Computed values

NiCu, (100) film, about 8 Å thick ({111} on the underlying cubic axes), with Pd for the outermost Cu; DFT (PBEsol) (remark: doubtful); net spin moment 0.29 μ_B/atom